DFT results

amorphous mixed oxide of indium, gallium and zinc in the atomic proportions 1:4:1, Ga atom (with a share of the trapped electrons; neighbours O at 1.91, 1.94, 2.10 and 2.25 Å; nearest metal Ga at 2.96 Å; 1.5 Å from the defect) at an O vacancy (charge 0; the missing O was bonded to 3 Ga; nearest metals Ga at 1.5 Å, Ga at 1.7 Å, Ga at 2.3 Å, Ga at 3.1 Å and Zn at 3.1 Å)
functional: HSE06 on r2SCAN geometries
remark: such values missed their lab check; a learned potential made the glass
⁷¹Ga quadrupole coupling C_Q (eQV_zz/h): -23.1 MHz
quadrupolar asymmetry parameter η_Q: 0.39

wz-AlN:Mg,V with 16.7% Mg and 8.33% V as percentages of all cation sites, unstressed, disorder represented by a single Al36Mg8V4N48 quasirandom cell
functional: HSE06 hybrid DFT
remark: not checked against measurements
lattice parameter a: 3.154 Å
cell length c: 5.003 Å

restructured bare (010) surface of β-Ga2O3 following adsorption of 7.3 molecules of HF per square nanometer, 1.37 nm² slab cell
functional: r2SCAN+rVV10
remark: a rebuilt layer, which a real surface needn't reach
shift of the vacuum level from the unmodified surface, relative to the potential deep in the slab: 0.18 eV

aqueous C2H5O7P2³⁻, singlet, closed by a hydrogen bond from an acidic OH to another of its oxygens, protonated at alcohol O and phosphoryl O; ligand, in any protonation state: 1-hydroxyethane-1,1-diphosphonate
functional: ωB97M-V/SMD//B3LYP-D4 with 12 explicit outer waters
mean total outer-water charge ⟨Q_IAO⟩: -0.88 e

gaseous AlCl2(NC4H8)⁺, doublet, cation of: dichloro(pyrrolidino)aluminium
functional: ωB97X-D3(BJ)
centre-to-ligand Al–Cl distance: 2.036 Å
Al–N interatomic distance: 1.895 Å
Cl-Al-Cl bond angle: 134 °
Cl–Al–N angle: 113 °

Ta in Im-3m, dissolved Co
functional: optB86b-vdW on r2SCAN geometries
remark: the same calculation in r2SCAN missed its lab check on differences between solutes
equilibrium activation enthalpy of vacancy-assisted diffusion, with its most stable site as the zero of energy: 4.31 eV

bare Mo(110) substrate, ordered monolayer of the thiol C6H6S (R-SH → RS* + ½ H2, R = phenyl)
functional: optB88-vdW on rev-vdW-DF2 geometries
remark: not checked against measurements; a small difference, which magnifies errors
differential reaction energy per molecule from 3.58 to 4.09 molecules/nm² (negative = favorable): -2.2 eV
differential reaction energy per molecule from 4.09 to 4.77 molecules/nm² (negative = favorable): -3.2 eV

a-InGaZnO4 (cooling rate 270 K/ps), O atom (neighbours Ga at 1.79 Å (which has 3 O), Zn at 2.06 Å (4 O), In at 2.15 Å (6 O); 2.83 Å from the defect) at an O vacancy (charge +1; the missing O was bonded to 1 In, 1 Ga and 2 Zn; nearest metals Ga at 1.7 Å, In at 2.4 Å, Zn at 2.4 Å, Zn at 2.9 Å and Zn at 3.4 Å)
functional: LAK on r2SCAN geometries
remark: not checked against measurements; a learned potential made the glass; the structure isn't a minimum in HSE06; this form is never the stable one in HSE06
A_iso(¹⁷O): -50.2 MHz
smallest-magnitude principal value of the ¹⁷O hyperfine tensor: -35.4 MHz
intermediate-magnitude principal component of the oxygen-17 hyperfine interaction: -36.3 MHz
principal value of A(¹⁷O) with the largest magnitude: -78.9 MHz

model 2 of the SiO2/Si(001) interface, O atom (bonded to 2 Si at 1.59 to 1.77 Å with an angle of 157°; 3.6 Å from the defect's centre; 1.9 Å into the amorphous SiO2 from the interface) at an O dangling bond (backed by one Si) (charge -1; 2.6 Å into the amorphous SiO2 from the interface) in a stack
functional: r2SCAN ΔSCF on HSE06 geometries
remark: atoms' shifts narrowly missed their lab check; one small model of the interface
O 1s BE shift (reference: mean peak position inside the amorphous SiO2, defect absent): -2.28 eV

low-density amorphous SiO2, reaction Si-O + HF → Si-F + H-O of one molecule with one Si-O bond, representative scissile bond of 1.61 Å, attacked Si center 4-fold coordinated by O, departing O 2-fold by Si with a bond angle of 146°
functional: rev-vdW-DF2 on r2SCAN+rVV10 geometries
remark: not checked against measurements; the glass is a bond-switching model
pre-reaction complex (PRC) formation energy from the free gas molecule and the empty glass host: -0.32 eV

tricarbonyl(1,3-cyclohexadiene)ruthenium adsorbed on hydroxylated monoclinic ZrO2(-111), with 4.5 bridging OH per nm², molecular adsorption, coverage 0.75 nm⁻²
functional: ωB97M-V//r2SCAN+rVV10
remark: not checked against measurements
ΔE_ads (negative means binding): -0.88 eV

cubic Cu (copper) in No. 225, foreign Mo atom on the (100) crystal face, unreconstructed vicinal (9 -1 1) surface, steps along [011], terrace width 11.4 Å, one Mo per 7.6 Å of step length, Mo substituting for a step-edge Cu atom
functional: DFT (PBEsol)
magnetic moment on the Mo atom: 2.2 μ_B